A Zn atom (bonded to 4 O; 3.67 Å from the defect) at an O vacancy holding one H (charge -1; as H on metal; the missing O was bonded to 3 Ga; nearest metals Ga at 1.5 Å, Ga at 1.9 Å, Ga at 2.0 Å, Zn at 2.5 Å and Zn at 3.4 Å) in a-Ga-Zn-O (cation ratio Ga:Zn = 1:2) was studied in DFT-r2SCAN (remark: not checked against measurements; a learned potential made the glass; it may ionize in a larger cell; metals trap two of the electrons, and in HSE06 such forms are almost never as stable as charge +1; without the cell's charged background, about 0.2 eV higher per unit of positive charge; with the core hole its sign may differ), where its Zn 1s XPS binding energy shift (initial-state approximation) referenced to the mean of all Zn sites in the defect-free film equals -0.26 eV and its initial-state contribution to the Zn 1s binding energy shift, referenced to the same atom with no defect present equals 0.08 eV.
Within G0W0@ωB97X-D3(BJ)//ωB97X-D3(BJ), gaseous SnMeBr3 (name: tribromo(methyl)tin) (remark: not checked against measurements) is found to have a binding energy of occupied level 2, counted from the highest, with levels of like energy grouped of 10.8 eV, a binding energy of occupied level 3, counted from the highest, with levels of like energy grouped of 11.3 eV, a binding energy of occupied level 4, counted from the highest, with levels of like energy grouped of 12.6 eV, a binding energy of occupied level 5, counted from the highest, with levels of like energy grouped of 15.3 eV, a binding energy of occupied level 6, counted from the highest, with levels of like energy grouped of 16.5 eV and a binding energy of occupied level 7, counted from the highest, with levels of like energy grouped of 23.3 eV.
wz-GaN:Sr,Si with 4.17% Sr and 4.17% Si as percentages of all cation sites (0 GPa, Ga$_{44}$Sr$_{2}$Si$_{2}$N$_{48}$ quasirandom supercell, single configuration) was studied in HSE06 on r2SCAN+rVV10 geometries (remark: this method missed its lab check), where its calculated band gap (counting any defect levels) equals 3.0 eV.
Within DFT-PBEsol, Ca-substituted perovskite SrTiO$_{3}$ (4 Ca on Sr sites per 8 formula units) (one quasirandom cell, (111) film pseudomorphic on SrRuO$_{3}$, P1 space group, pseudocubic axes ordered a ≤ b ≤ c) (remark: not checked against measurements; the perovskite cell's tilts and polarity may come from its cation order) is found to have a largest deviation of α, β or γ from 90° of 1.0 °.
Within rev-vdW-DF2, the band of the rock of CH3 bonded to N (the 2nd highest in wavenumber of 3 such; 3 modes per cell) at the reacting site after the step Mg-O-H* + Hf(NMe2)4 → Mg-O-Hf(NMe2)3* + HNMe2 (earlier: MgCp2 binds at O-H and loses Cp as CpH, then H2O replaces the grafted group's Cp with OH, releasing CpH) on α-cristobalite SiO2(101) with 4.9 single silanols per nm² (1.6 nm² cell) (remark: such values missed their lab check in r2SCAN+rVV10; the product may have lower forms) is found to have an ω$_{harm}$ (intensity-weighted mean) of 1120 1/cm.
the IrO$_{2}$/o-Hf$_{0.5}$Zr$_{0.5}$O$_{2}$/IrO$_{2}$ stack in short circuit ((001)-oriented Pca2_1 film, O-terminated (100) electrodes) (8 cation planes thick, ordered alloy, rutile IrO2 strained to fit the film, abrupt single-domain model, polarization counted from cubic fluorite, with 1 O removed for each outermost cation at its top interface, polarized away from the top interface) was studied in r2SCAN+rVV10 (remark: not checked against measurements; an electrode reconstructed; the reference film became distorted at an interface), where its top-contact Schottky barrier for electrons minus that of the stoichiometric contact equals -1.22 eV.
Within r2SCAN+rVV10, the etch step (*Ge)(*GeCl)(*Si)SiCl + H(g) → Si-H-Ge, with the radical bridging the two atoms whose bond has parted (H• breaking the Si-Ge back bond, from the Si side) on (100)-(2×1) Si$_{0.5}$Ge$_{0.5}$ with one Cl on each dimer atom (1.22 nm^2 surface supercell) (remark: not checked against measurements; a structure isn't fully relaxed; its electronic state is in doubt; one random arrangement of the alloy) is found to have a reaction energy referenced to the separated reactants of -0.73 eV.
Within DFT-r2SCAN, an O atom (bonded to 1 Ga and 2 Zn at 1.81 to 1.95 Å) in a-Ga-Zn-O (cation ratio Ga:Zn = 1:1) (melt-quench model no. 3, without defects) (remark: such values missed their lab check; a learned potential made the glass) is found to have a ¹⁷O NMR quadrupolar coupling parameter C_Q of 4.83 MHz and an EFG asymmetry parameter η of 0.25.
Within DFT-HSE06, a Cu dopant on a Zn site in zinc telluride (minimum-energy configuration at every charge state) (remark: not checked against measurements) is found to have a relaxation volume in charge state 0 of -6.8 Å^3, a (dE_f/dε_∥)_min over orientations, (001) biaxial strain, tension positive, q = 0 of -25 meV/%, a maximum dE_f/dε over defect orientations for biaxial tensile strain in the (001) plane, charge state 0 of 41 meV/%, a strain derivative of the defect formation energy for uniaxial stress along [110] (tensile strain positive), charge state 0, minimum over defect orientations of -12 meV/% and a strain derivative of the defect formation energy for uniaxial stress along [110] (tensile strain positive), charge state 0, maximum over defect orientations of 20 meV/%.
Within binary-encounter-Bethe (BEB) theory on Hartree-Fock orbitals with an ωB97M-V threshold, gaseous Co(MeCp)(C4H6) (name: (butadiene)(methylcyclopentadienyl)cobalt) (remark: not checked against measurements; its ionization threshold is unsure) is found to have a peak total electron-impact ionisation cross-section of 25.2 Å² and an electron energy at the ionization cross section maximum of 83 eV.
Within ωB97M-V/C-PCM//B3LYP-D4, the aqueous cleavage of the Si-N bond of Si(OH)3-NHSiH3 (a cluster model of silicon nitride) by H3PO4 with H3O⁺ (3 further explicit waters, etchant at 1 mol/L, its parts already together, associative path) (remark: this method missed its lab check) is found to have a complexation free energy at 25 °C (reactant complex minus separated reactants) of 14.0 kJ/mol, a relative Gibbs energy of TS1 (Si-O formation, 25 °C, separated reactants taken as zero) of 44.1 kJ/mol, a ΔG(separated reactants → intermediate adduct) at 25 °C of 3.9 kJ/mol, a G(TS2) − G(separated reactants) for the Si–N bond-breaking step at 25 °C of 17.6 kJ/mol and a Gibbs free energy of the product complex relative to the separated reactants at 25 °C of -51.4 kJ/mol.
Within HISS, F on O's site in amorphous In-Ga-Zn oxide (In:Ga:Zn = 5:1:3) (at an O site originally bonded to Ga at 1.92 Å, Zn at 2.14 Å, In at 2.26 Å, In at 2.28 Å, Fermi level at the conduction band minimum, against ½F2 and ½O2) (remark: a learned potential made the glass; not checked against measurements; one site in one model) is found to have an E$_{f}$ (q = +1) of -0.81 eV.
Within r2SCAN+rVV10//rev-vdW-DF2, the reaction SiI* + H* → HI* + Si* on Co/Si-terminated CoSi2(110) (remark: the same calculation in rev-vdW-DF2 missed its lab check; only an estimate, as no saddle converged) is found to have an E$_{TS}$ − E$_{IS}$, with the reactants adsorbed separately as the initial state of 2.04 eV.
*CH$_{3}$CH$_{2}$I → *CH$_{3}$CHI + *H on Mo(110) predosed with oxygen to 10.7 atoms nm⁻² (cell cross-section 1.12 nm^2) was studied in harmonic transition-state theory on RPBE//rev-vdW-DF2 (remark: the layer has a lower arrangement that the search missed; the layer rearranges into a higher form than its reference, and a lower one may exist; further bonds break past the saddle), where its log10(k$_{1}$/s⁻¹), forward step, T = 200 °C equals -3.0, its log10(k$_{1}$/s⁻¹), forward step, T = 300 °C equals -0.3 and its log10(k$_{1}$/s⁻¹), forward step, T = 400 °C equals 1.6.
Within PBEsol on r2SCAN geometries, the recoil ejection of N from the surface of GaN(0001) terminated by OH on 75 % and H$_{2}$O on 25 % of the top-layer Ga atoms (momentum imparted along the outward normal to N lying 2.95 Å below the uppermost atom and held to the surface by 4 N-Ga bonds, 1.05 nm² surface cell at 0 K) (remark: not checked against measurements) is found to have an energy to remove a neutral N atom to infinity without relaxation of 9.21 eV.
Within r2SCAN on HSE06 geometries, a pair made of a B dopant on a Si site and Si on the Hf site in hafnium orthosilicate (I4$_{1}$/amd) (charge -2, spin 1/2, about Cs symmetry, nucleus: Si with 3 O at 1.75 to 1.80 Å, part of the defect and with the most spin) (remark: the isotropic part lacks core polarization) is found to have a ²⁹Si Fermi contact term of -2493 MHz and an axial component b of the ²⁹Si hyperfine tensor (A∥ = a + 2b) of -49.9 MHz.